Computed values

According to r²SCAN, CaZr4O9 in C2/m has an average Bader charge of Ca of 1.55 e, an average Bader charge of Zr of 2.67 e and an average Bader charge of O of -1.36 e. According to r²SCAN, HoIn3 in Pm-3m has an interband contribution to ε2 at 0.5 eV of 59, an interband contribution to ε2 at 0.75 eV of 22, an interband contribution to ε2 at 1 eV of 30, an interband contribution to ε2 at 1.25 eV of 43, an interband contribution to ε2 at 1.5 eV of 39 and an interband contribution to ε2 at 2 eV of 31. According to r²SCAN, VW3Mo2 in Cmmm has a reflectance at 450 nm of 56 %, a reflectance at 550 nm of 56 %, a reflectance at 633 nm of 59 % and a reflectance at 650 nm of 60 %. At the r²SCAN level, Tb2Ni12As7 in P-6 shows an intraband plasma frequency of 1.96 eV, an RMS Fermi velocity of 1.98 ×10⁵ m/s, a ρ0 × λ of 28.1 ×10⁻¹⁶ Ω m², a minimum plasma frequency of 1.32 eV, a maximum plasma frequency of 2.84 eV and a product of bulk resistivity and mean free path (ρ0λ) along the optimal axis of 14.7 ×10⁻¹⁶ Ω m².